Simulation summary

Within HSE06 + spin-orbit coupling, CB electrons in scheelite CaWO<sub>4</sub> is found to have a max. power factor/τ (T = 300 K) of 7.8 ×10¹⁰ W/(m K² s), a max. power factor/τ (T = 600 K) of 16 ×10¹⁰ W/(m K² s) and a max. power factor/τ (T = 900 K) of 19 ×10¹⁰ W/(m K² s).

Within DFT (r2SCAN), SrPtO<sub>3</sub> (Cmcm) (at T = 300 K) is found to have a median phonon MFP for thermal transport of 56 nm, a thermal-conductivity-weighted median phonon group velocity of 2.9 km/s and a median lifetime of the phonons responsible for heat conduction of 19 ps.

LaP<sub>3</sub>O<sub>9</sub> (C222<sub>1</sub>) was studied in DFT (r2SCAN), where its P–O nearest-neighbor distance equals 1.48 Å and its La–O nearest-neighbor distance equals 2.43 Å.

Within r²SCAN+U, Na<sub>2</sub>MnSiO<sub>4</sub> (Pc) is found to have a 1D u<sub>rms</sub>(Na) at 298 K of 0.119 Å, a 1D u<sub>rms</sub>(Mn) at 298 K of 0.095 Å, a 1D u<sub>rms</sub>(Si) at 298 K of 0.080 Å and a 1D u<sub>rms</sub>(O) at 298 K of 0.107 Å.

BiAlO<sub>3</sub> (R-3) was studied in r²SCAN+rVV10, where its Bi-projected mean phonon frequency equals 122 cm-1, its Al-projected mean phonon frequency equals 424 cm-1 and its O-projected mean phonon frequency equals 473 cm-1.

Within DFT (r2SCAN), LaZn<sub>3</sub>P<sub>3</sub> (P6<sub>3</sub>/mmc) (remark: has imaginary modes) is found to have a most imaginary phonon frequency of -23 cm-1 and an ω<sub>max</sub> of 354 cm-1.

Within DFT (r2SCAN), BaSr<sub>5</sub>O<sub>6</sub> (C2/m) is found to have a frequency ω of the strongest infrared-active mode of 178 cm-1, a maximum IR mode intensity of 1898 km/mol, a sum of infrared (IR) band intensities of 7827 km/mol and an ω<sub>LO</sub>,max of 463 cm-1.

Within HSE06 + spin-orbit coupling, electrons in Sr2AuP (P21/m) is found to have a Seebeck coefficient at 600 K and a carrier concentration of 1e+18 cm⁻³ of -552 uV/K, a Seebeck coefficient at 600 K and a carrier concentration of 1e+19 cm⁻³ of -355 uV/K, a Seebeck coefficient at 600 K and a carrier concentration of 1e+20 cm⁻³ of -170 uV/K and a Seebeck coefficient at 600 K and a carrier concentration of 1e+21 cm⁻³ of -81 uV/K.

Within r²SCAN+rVV10, NaLi2AcBi2 (P-3m1) (at 600 K) is found to have a wavenumber below which vibrational modes carry 50% of the heat current of 36 cm-1 and a wavenumber below which vibrational modes carry 90% of the heat current of 62 cm-1.

MgTi4(PO4)6 (R-3) (at 300 K) was studied in DFT (r2SCAN), where its wavenumber below which vibrational modes carry 50% of the heat current equals 63 cm-1 and its wavenumber below which vibrational modes carry 90% of the heat current equals 229 cm-1.

Within DFT (r2SCAN), CaHf2TeO8 (Cmmm) (remark: without LO-TO splitting) is found to have a highest Γ-point phonon frequency of 803 cm-1.

C<sub>4</sub>H<sub>16</sub>I<sub>4</sub>N<sub>2</sub>O<sub>2</sub>Sn (P2<sub>1</sub>/c) was studied in r²SCAN+rVV10 (remark: has imaginary modes), where its most imaginary phonon frequency equals -10 cm-1 and its ω<sub>max</sub> equals 3626 cm-1.

Within DFT (r2SCAN), KPO<sub>3</sub>NH<sub>3</sub> (P2<sub>1</sub>/c) is found to have a F<sub>vib</sub>(50 K) of 167 meV atom⁻¹, a F<sub>vib</sub>(100 K) of 165 meV atom⁻¹, a F<sub>vib</sub>(200 K) of 157 meV atom⁻¹, a F<sub>vib</sub>(298 K) of 145 meV atom⁻¹, a F<sub>vib</sub>(600 K) of 81 meV atom⁻¹ and a F<sub>vib</sub>(1000 K) of -45 meV atom⁻¹.

Within HSE06 + spin-orbit coupling, CB electrons in defect chalcopyrite HgGa<sub>2</sub>Se<sub>4</sub> is found to have a Seebeck coefficient at 900 K and a carrier concentration of 1e+18 cm⁻³ of -404 uV/K, a Seebeck coefficient at 900 K and a carrier concentration of 1e+19 cm⁻³ of -216 uV/K and a Seebeck coefficient at 900 K and a carrier concentration of 1e+20 cm⁻³ of -89 uV/K.

Within HSE06 + spin-orbit coupling, electrons in Rb2P2S6 (Immm) is found to have a Seebeck coefficient at 600 K and a carrier concentration of 1e+18 cm⁻³ of -655 uV/K, a Seebeck coefficient at 600 K and a carrier concentration of 1e+19 cm⁻³ of -457 uV/K, a Seebeck coefficient at 600 K and a carrier concentration of 1e+20 cm⁻³ of -262 uV/K and a Seebeck coefficient at 600 K and a carrier concentration of 1e+21 cm⁻³ of -86 uV/K.

Within DFT (r2SCAN), alpha-RuP<sub>4</sub> is found to have a mean on-site interatomic force constant (IFC) for Ru of 285 N/m and a mean on-site interatomic force constant (IFC) for P of 259 N/m.

Within r²SCAN+rVV10, K3OI (Pm-3m) is found to have a 1D u<sub>rms</sub>(K) at 298 K of 0.156 Å, a 1D u<sub>rms</sub>(O) at 298 K of 0.117 Å and a 1D u<sub>rms</sub>(I) at 298 K of 0.146 Å.

Bi<sub>3</sub>O<sub>5</sub> (P-1) was studied in r²SCAN + spin-orbit coupling (remark: The undoped crystal's own electrons and holes change the coefficient by 10 μV/K or more up to 10¹⁸ per cm³ at 900 K, and the second set's often at heavier doping and lower temperature too. Those values hang on the gap, and on giving electrons and holes the same relaxation time. r2SCAN usually makes a gap too narrow. HSE06 gives these bands a gap of 2.10 eV), where its undoped thermopower S at 900 K with relaxation time inversely proportional to the DOS equals -508 uV/K.

MnInBr<sub>3</sub> (Pnma) was studied in r²SCAN+U+rVV10 and PBEsol+U, where its static dielectric constant ε<sub>0</sub> equals 21.9.

Experiment gives ZnS (sphalerite, F-43m) a static permittivity of 8.3 (mineral). Within DFT (r2SCAN), ZnS (P3m1) is found to have a static dielectric constant ε<sub>0</sub> of 8.5.

BaSrV<sub>4</sub>N<sub>8</sub> (P-31m) was studied in hybrid DFT (HSE06), where its high-frequency dielectric constant ε<sub>∞</sub> equals 7.10, its optical index n equals 2.66, its birefringence Δn equals 0.578, its normal-incidence reflectance below the band gap equals 0.206 and its electronic polarisability equals 33.1 Å³ per formula unit.

P-type carriers in BaLaAuTe<sub>3</sub> (Cmcm) was studied in HSE06 + spin-orbit coupling, where its Seebeck coefficient at 900 K and a carrier concentration of 1e+18 cm⁻³ equals 575 uV/K, its Seebeck coefficient at 900 K and a carrier concentration of 1e+19 cm⁻³ equals 382 uV/K, its Seebeck coefficient at 900 K and a carrier concentration of 1e+20 cm⁻³ equals 204 uV/K and its Seebeck coefficient at 900 K and a carrier concentration of 1e+21 cm⁻³ equals 65 uV/K.

Within HSE06 + spin-orbit coupling, Al<sub>2</sub>GeSe (I-42d) is found to have an intrinsic carrier concentration n<sub>i</sub> at T = 900 K of 2.1e+15 per cm³.

HoCr<sub>6</sub>Ge<sub>6</sub> (Amm2) was studied in DFT (r2SCAN) (remark: without LO-TO splitting), where its highest Γ-point phonon frequency equals 327 cm-1.

P-type carriers in Sr<sub>2</sub>MgSb<sub>2</sub> (Cmc2<sub>1</sub>) was studied in r²SCAN + spin-orbit coupling (remark: The undoped crystal's own electrons and holes change the coefficient by 10 μV/K or more up to 10¹⁸ per cm³ at 900 K, and the second set's often at heavier doping and lower temperature too. Those values hang on the gap, and on giving electrons and holes the same relaxation time. r2SCAN usually makes a gap too narrow. HSE06 gives these bands a gap of 1.17 eV), where its Seebeck coefficient at 300 K and a carrier concentration of 1e+18 cm⁻³ equals 461 uV/K, its Seebeck coefficient at 300 K and a carrier concentration of 1e+19 cm⁻³ equals 269 uV/K, its Seebeck coefficient at 300 K and a carrier concentration of 1e+20 cm⁻³ equals 109 uV/K and its Seebeck coefficient at 300 K and a carrier concentration of 1e+21 cm⁻³ equals 26 uV/K.

P-type carriers in Ga<sub>2</sub>AlTe<sub>3</sub> (C2/m) was studied in HSE06 + spin-orbit coupling, where its max. power factor/τ (T = 300 K) equals 6.8 ×10¹⁰ W/(m K² s), its max. power factor/τ (T = 600 K) equals 14 ×10¹⁰ W/(m K² s) and its max. power factor/τ (T = 900 K) equals 22 ×10¹⁰ W/(m K² s).

Within r²SCAN and r²SCAN+rVV10, K2AgBi (Cmcm) is found to have an ω<sub>LO</sub>,max of 175 cm-1.

Within HSE06 + spin-orbit coupling, holes in Bi2SiO5 (Cmc21) is found to have a max. power factor/τ (T = 300 K) of 8.1 ×10¹⁰ W/(m K² s), a max. power factor/τ (T = 600 K) of 19 ×10¹⁰ W/(m K² s) and a max. power factor/τ (T = 900 K) of 26 ×10¹⁰ W/(m K² s).

CB electrons in corundum-type Ga<sub>2</sub>O<sub>3</sub> was studied in HSE06 + spin-orbit coupling, where its Seebeck coefficient at 300 K and a carrier concentration of 1e+18 cm⁻³ equals -321 uV/K, its Seebeck coefficient at 300 K and a carrier concentration of 1e+19 cm⁻³ equals -142 uV/K and its Seebeck coefficient at 300 K and a carrier concentration of 1e+20 cm⁻³ equals -37 uV/K.

BaAg<sub>2</sub>SiSe<sub>2</sub>S<sub>2</sub> (C2) was studied in r²SCAN+rVV10 and r²SCAN, where its single-crystal elastic constant C11 equals 60.0 GPa, its single-crystal elastic constant C12 equals 38.2 GPa, its single-crystal elastic constant C13 equals 24.5 GPa, its single-crystal elastic constant C22 equals 104 GPa, its single-crystal elastic constant C23 equals 46.2 GPa and its single-crystal elastic constant C33 equals 62.6 GPa.

Within DFT (r2SCAN), SiB<sub>3</sub> (Imma) is found to have a coefficient of thermal expansion (CTE) in the a direction at 300 K of 5.5 10⁻⁶/K, an α<sub>b</sub> (300 K) of 3.3 10⁻⁶/K and an α<sub>c</sub>(300 K) of 2.1 10⁻⁶/K.

Within DFT (r2SCAN), Sr<sub>2</sub>LaIrO<sub>6</sub> (R-3) is found to have a 1D u<sub>rms</sub>(Sr) at 298 K of 0.102 Å, a 1D u<sub>rms</sub>(La) at 298 K of 0.074 Å, a 1D u<sub>rms</sub>(Ir) at 298 K of 0.060 Å and a 1D u<sub>rms</sub>(O) at 298 K of 0.105 Å.